Calculated properties

Pd substituting for Si (site 2 of 2) in SiSe2 (space group P21/c) (1 in 8) was studied in HSE06+D3(BJ) (remark: doubtful: this method may have relaxed the cell to another structure than the given one), where its computed widest gap in the density of states around E_F equals 1.039 eV and its computed ε(lowest unoccupied) − ε(highest occupied) equals 1.039 eV. When undoped SiSe2 (phase not stated) is measured, the band gap is 2.4 eV. Within DFT-r2SCAN, a neutral Sc vacancy (next to 5 Cl and 1 Ni) in Sc7NiCl12 (space group R-3) (40-atom cell) is found to have a total magnetization of the cell of 1 μ_B and a largest local spin magnetic moment μ_spin of 0.420 μ_B. The V_Sc⁰ defect (site 1 of 2) in Pd₁₂Sc₃Sb (space group P4/mmm) (32 atoms per supercell) was studied in DFT-PBEsol, where its DOS near E_F (about ±0.4 eV) equals 0.664 states/eV per atom. A neutral Ta-on-Te antisite (site 2 of 3) in TaW3S5Te3 (space group Pm) (24-atom cell, from the pure elements) was studied in BEEF-vdW (remark: doubtful: it includes the strain energy of another functional's geometry), where its defect formation energy equals 2.67 eV. Within DFT-PBEsol, Al₂Sc₃YN₆ (space group Pm) is found to have an E_form of -1.65 eV atom⁻¹. Within DFT-HSE06, Ag4Ga4Se7S (space group P1) is found to have a crystal density of 5.426 g cm⁻³, a mean nearest-neighbour distance of 2.441 Å, a unit-cell edge length a of 6.750 Å, a lattice constant b of 6.999 Å, a unit cell dimension c of 8.390 Å and a mean interatomic distance between sulfur and its 4 nearest neighbouring atoms of 2.438 Å. Within rev-vdW-DF2, Si substituting for Sb (site 1 of 4) in In3AlAs2Sb2 (space group Cm) (1 in 8) (remark: doubtful: it includes the strain energy of another functional's geometry) is found to have a substitution energy of 0.92 eV. CrTiP (space group P6̄2m) was studied in DFT-HSE06, where its DOS near E_F (about ±0.4 eV) equals 0.386 states/eV per atom. Within DFT-r2SCAN, the Ge_Ga defect in Ga₂AgNb (space group P4/mmm) (site fraction 1/16) is found to have a unit-cell edge length a of 4.142 Å, a unit cell dimension c of 3.776 Å, a ⟨d⟩ from the doped site to its 12 NNs of 2.852 Å and a ΔV_atom/V_atom of 0.140 %. Within DFT-r2SCAN, an InPd₂Hf(110) slab (space group P4/mmm) (d_slab = 4.7 Å) (remark: doubtful) is found to have a DOS near E_F (about ±0.2 eV) of 0.753 states/eV per atom. Within DFT-PBEsol, an Au₂La₃Si₄(010) slab (space group C2/m) (d_slab = 6.4 Å) is found to have a surface energy γ of 1.33 J/m2. Within DFT-PBEsol, the Si_Ga defect in GaNiV (space group P6̄m2) (site fraction 1/12) is found to have a unit-cell edge length a of 4.044 Å, a unit cell dimension c of 2.623 Å, a ⟨d⟩ from the doped site to its 11 NNs of 2.549 Å and a ΔV_atom/V_atom of -0.355 %.